First-principles data

Task: estimate the PBEsol (partly with r²SCAN force constants) + T-matrix and Boltzmann transport result for Nb on Al's site in alpha-Al2O3 in R-3c (charge -1, 3 unpaired electrons, no free-carrier scattering, 1e20 defects/cm³) (remark: the same calculation in r2SCAN missed its lab check on dopants that give free carriers; the defect's scattering is probably a little low; leaves out scattering by the defect's spin or reorientation).
Answer: ⟨τ$_{ph}$-def⁻¹⟩ at 2 THz (IFC perturbation only) 1.1 ns⁻¹, ⟨τ$_{ph}$-def⁻¹⟩ at 3 THz (IFC perturbation only) 6.0 ns⁻¹, ⟨τ$_{ph}$-def⁻¹⟩ at 4 THz (IFC perturbation only) 22 ns⁻¹, ⟨τ$_{ph}$-def⁻¹⟩ at 6 THz (IFC perturbation only) 110 ns⁻¹, ⟨τ$_{ph}$-def⁻¹⟩ at 8 THz (IFC perturbation only) 110 ns⁻¹ and ⟨τ$_{ph}$-def⁻¹⟩ at 12 THz (IFC perturbation only) 150 ns⁻¹

Q: What does HSE06 (partly with r²SCAN force constants) + T-matrix and Boltzmann transport give for interstitial Cu in C in Fd-3m (charge +1, no free-carrier scattering, 1e20 defects/cm³) (remark: the same calculation in r2SCAN missed its lab check on dopants that give free carriers; from a small supercell, whose images affect the defect strongly)?
A: The ⟨τ$_{ph}$-def⁻¹⟩ at 4 THz (IFC perturbation only) is 130 ns⁻¹, the ⟨τ$_{ph}$-def⁻¹⟩ at 6 THz (IFC perturbation only) is 1900 ns⁻¹, the ⟨τ$_{ph}$-def⁻¹⟩ at 8 THz (IFC perturbation only) is 450 ns⁻¹, the ⟨τ$_{ph}$-def⁻¹⟩ at 12 THz (IFC perturbation only) is 160 ns⁻¹, the ⟨τ$_{ph}$-def⁻¹⟩ at 16 THz (IFC perturbation only) is 240 ns⁻¹ and the ⟨τ$_{ph}$-def⁻¹⟩ at 24 THz (IFC perturbation only) is 240 ns⁻¹.

Task: estimate the r²SCAN + T-matrix and Boltzmann transport result for gallium on the tin site ($\mathrm{Ga_{Sn}}$) in rutile SnO$_{2}$ in P4$_{2}$/mnm (N$_{defect}$ = 1e20 cm^-3, charge state -1, free-carrier scattering omitted) (remark: this method missed its lab check on dopants that give free carriers; the defect's scattering is probably a little low).
Answer: ⟨τ$_{ph}$-def⁻¹⟩ at 1.5 THz (IFC perturbation only) 0.24 ns⁻¹, ⟨τ$_{ph}$-def⁻¹⟩ at 2 THz (IFC perturbation only) 0.79 ns⁻¹, ⟨τ$_{ph}$-def⁻¹⟩ at 3 THz (IFC perturbation only) 6.0 ns⁻¹, ⟨τ$_{ph}$-def⁻¹⟩ at 4 THz (IFC perturbation only) 22 ns⁻¹, ⟨τ$_{ph}$-def⁻¹⟩ at 6 THz (IFC perturbation only) 30 ns⁻¹ and ⟨τ$_{ph}$-def⁻¹⟩ at 8 THz (IFC perturbation only) 46 ns⁻¹

Task: estimate the r²SCAN + T-matrix and Boltzmann transport result for antimony on the phosphorus site ($\mathrm{Sb_{P}}$) in InP (neutral, defect concentration 1 × 10²⁰ cm⁻³) (remark: this method missed its lab check).
Answer: ⟨τ$_{ph}$-def⁻¹⟩ at 0.5 THz (IFC perturbation only) 0.0055 ns⁻¹, ⟨τ$_{ph}$-def⁻¹⟩ at 1 THz (IFC perturbation only) 0.18 ns⁻¹, ⟨τ$_{ph}$-def⁻¹⟩ at 1.5 THz (IFC perturbation only) 4.3 ns⁻¹, ⟨τ$_{ph}$-def⁻¹⟩ at 2 THz (IFC perturbation only) 30 ns⁻¹ and ⟨τ$_{ph}$-def⁻¹⟩ at 3 THz (IFC perturbation only) 16 ns⁻¹